DFT results

CuCdSb in F-43m, No. 216 / r²SCAN+rVV10 / crystal density 8.00 g/cm3 / decomposition energy ΔE_d (compound minus competing phases) 24 meV/atom / cohesive energy 2.78 eV/atom / density of states at the Fermi energy 0.27 per eV per atom
potassium hexafluoroarsenate(V) in F-43m, No. 216 / r2SCAN / ε_inf 1.80